Calculated properties

[r2SCAN on HSE06 geometries] wurtzite AlN in P63mc, Ga on Al's site next to a vacancy of Al, charge -1, spin 1, about C1 symmetry, nucleus: N with 2 Al at 1.86 Å and 1 Ga at 1.92 Å, 3.53 Å from the atom with the most spin (remark: in a test radical the isotropic part was over 25% off the all-electron value): isotropic ¹⁴N hyperfine coupling a = 26.9 MHz, axial ¹⁴N hyperfine coupling b (A∥ = a + 2b) = 17.5 MHz